Calculated properties

an α-PbO2-type (TiO2)_16 cell with Sc occupying 1 and Ta occupying 1 of the Ti positions (lowest arrangement found, stress-free, space group P1) was studied in r2SCAN+rVV10 (remark: not checked against measurements; the α-PbO2-type cell's phonons weren't tested), where its mean bond length of Ti equals 1.941 Å, its effective coordination number of Ti equals 5.5, its mean bond length of Ta equals 1.973 Å, its effective coordination number of Ta equals 5.7, its mean bond length of Sc equals 2.076 Å and its effective coordination number of Sc equals 5.9.
Within r2SCAN+rVV10, an α-PbO2-type (TiO2)_8 cell with Ga occupying 2 and Mo occupying 1 of the Ti positions (lowest arrangement found, stress-free, space group C2) (remark: not checked against measurements; the α-PbO2-type cell's phonons weren't tested) is found to have a mean bond length of Ti of 1.926 Å, an effective coordination number of Ti of 5.2, a mean bond length of Mo of 1.867 Å, an effective coordination number of Mo of 5, a mean bond length of Ga of 1.974 Å and an effective coordination number of Ga of 5.8.
TiO2 in the rutile structure with Si occupying 3 of the Ti sites in 8 formula units (one quasi-random cell, stress-free, space group P-1) was studied in r2SCAN+rVV10 (remark: not checked against measurements; functionals give different space groups), where its mean bond length of Ti equals 1.938 Å, its shortest bond of Ti equals 1.822 Å, its effective coordination number of Ti equals 5.7, its largest displacement of Ti from its ideal site equals 0.14 Å, its mean bond length of Si equals 1.760 Å and its shortest bond of Si equals 1.708 Å.
Within r2SCAN+rVV10, TiO2 (anatase, 16 f.u.) with 2 of the Ti sites occupied by Al and 1 of the O sites vacant (lowest arrangement found, stress-free, space group P2/m) (remark: not checked against measurements) is found to have a mean bond length of Ti of 1.933 Å, an effective coordination number of Ti of 5.8, a mean bond length of Al of 1.855 Å and an effective coordination number of Al of 5.
Within r2SCAN+rVV10, anatase-phase TiO2 in which 1 Sc and 1 P replace Ti atoms in a cell of 8 formula units (lowest arrangement found, stress-free, space group Cm) (remark: not checked against measurements) is found to have a mean bond length of Ti of 1.930 Å, a shortest bond of Ti of 1.798 Å, an effective coordination number of Ti of 5.7, a largest displacement of Ti from its ideal site of 0.18 Å, a mean bond length of Sc of 2.093 Å and a shortest bond of Sc of 1.964 Å.
the rutile polymorph of TiO2 (stress-free, space group P42/mnm) was studied in r2SCAN+rVV10 (remark: not checked against measurements), where its mean bond length of Ti equals 1.954 Å and its effective coordination number of Ti equals 6.
rutile TiO2 with 2 Sc for Ti and 2 Ta for Ti in 8 formula units (lowest arrangement found, stress-free, space group Imma) was studied in r2SCAN+rVV10 (remark: not checked against measurements), where its mean bond length of Ti equals 1.958 Å, its shortest bond of Ti equals 1.861 Å, its effective coordination number of Ti equals 5.7, its largest displacement of Ti from its ideal site equals 0.13 Å, its mean bond length of Sc equals 2.084 Å and its shortest bond of Sc equals 2.082 Å.
Within r2SCAN+rVV10, a superlattice built from repeated rutile TiO2/ZrO2 (100) bilayers (3 and 1 cation planes in turn, stress-free, space group P2) (remark: not checked against measurements) is found to have a mean bond length of Ti of 1.955 Å, a shortest bond of Ti of 1.874 Å, an effective coordination number of Ti of 5.7, a largest displacement of Ti from its ideal site of 0.16 Å, a mean bond length of Zr of 2.074 Å and a shortest bond of Zr of 2.054 Å.
anatase-phase TiO2 in which 1 N and 1 F replace O atoms in a cell of 16 formula units (lowest arrangement found, stress-free, space group Pmm2) was studied in r2SCAN+rVV10 (remark: not checked against measurements), where its mean bond length of Ti equals 1.946 Å, its shortest bond of Ti equals 1.820 Å, its effective coordination number of Ti equals 5.9, its largest displacement of Ti from its ideal site equals 0.13 Å, its largest displacement of O from its ideal site equals 0.06 Å and its largest displacement of F from its ideal site equals 0.05 Å.
Within r2SCAN+rVV10, a superlattice built from repeated rutile TiO2/SiO2 (110) bilayers (2 and 1 cation planes in turn, stress-free, space group Cmcm) (remark: not checked against measurements; functionals give different space groups; one mode may be slightly unstable) is found to have a mean bond length of Ti of 1.926 Å, a shortest bond of Ti of 1.897 Å, an effective coordination number of Ti of 5.9, a largest displacement of Ti from its ideal site of 0.07 Å, a mean bond length of Si of 1.821 Å and a shortest bond of Si of 1.778 Å.
Within r2SCAN+rVV10, anatase-phase TiO2 in which 1 Al and 1 P replace Ti atoms in a cell of 8 formula units (lowest arrangement found, stress-free, space group P1) (remark: not checked against measurements) is found to have a mean bond length of Ti of 1.922 Å, a shortest bond of Ti of 1.736 Å, an effective coordination number of Ti of 5.3, a largest displacement of Ti from its ideal site of 0.41 Å, a mean bond length of Al of 1.881 Å and a shortest bond of Al of 1.825 Å.
Within r2SCAN+rVV10, an α-PbO2-type (TiO2)_8 cell with N occupying 1 and F occupying 1 of the O positions (lowest arrangement found, stress-free, space group P1) (remark: not checked against measurements; the α-PbO2-type cell's phonons weren't tested) is found to have a mean bond length of Ti of 1.943 Å and an effective coordination number of Ti of 5.5.